DFT results

| Crystal | Theory | Interfacial work of separation [J/m^2] | Smallest cross-interface atomic separation [Å] | Interface dipole [eV] |
|---|---|---|---|---|
| Gd3Ga5O12(110) [Ia-3d] with a GeS(001) [Pnma] overlayer | r2SCAN+rVV10 | 1.48 | 1.78 | 1.79 |
| NaI(100) [Fm-3m] with a LaOS(201) [Cmce] overlayer | r2SCAN+rVV10 | 0.41 | 2.28 | -0.13 |